Calculated properties

Q: What does r2SCAN+rVV10 give for the 193Ir Mössbauer spectrum of BiIrBr6 in C2?
A: The Ir IS vs. Ir metal is -1.99 mm/s.

Q: What does r2SCAN meta-GGA give for the 193Ir Mössbauer spectrum of CaIrF6·2H2O in P21/c?
A: The Ir IS vs. Ir metal is -1.71 mm/s.

Task: estimate the r2SCAN+rVV10 result for the 193Ir Mössbauer spectrum of Ba8IrF2 in C2/m.
Answer: Ir IS vs. Ir metal 3.22 mm/s

Task: estimate the r2SCAN meta-GGA result for the 193Ir Mössbauer spectrum of Y3IrAl3SnSi in P-6.
Answer: Ir IS vs. Ir metal 0.71 mm/s

Task: estimate the r2SCAN+rVV10 result for the 193Ir Mössbauer spectrum of Sr6NiIr in C2/m.
Answer: Ir IS vs. Ir metal 2.78 mm/s

Q: What does r2SCAN meta-GGA give for the 193Ir Mössbauer spectrum of Rh3IrGa4 in P4/mmm?
A: The Ir IS vs. Ir metal is -1.12 mm/s.

Task: estimate the r2SCAN meta-GGA result for the 193Ir Mössbauer spectrum of Ir2CoGa in Fm-3m.
Answer: Ir IS vs. Ir metal -0.80 mm/s and quadrupolar splitting for Ir 0.00 mm/s

Q: What does r2SCAN meta-GGA give for the 193Ir Mössbauer spectrum of SrCa6Ir in C2/c?
A: The Ir IS vs. Ir metal is 3.03 mm/s.